Simulation summary

Compound, Case, Method, Remark, ¹⁷O quadrupole coupling C_Q (eQV_zz/h) [MHz], Electric field gradient asymmetry parameter
amorphous InGaZnO4 of low density (5.53 g/cm³), "O atom (bonded to 2 In, 1 Ga and 1 Zn at 1.83 to 2.59 Å), defect-free, quenched sample 7", r²SCAN, "such values missed their lab check; a learned potential made the glass; the sign means little, as η is near 1", -4.02, 0.93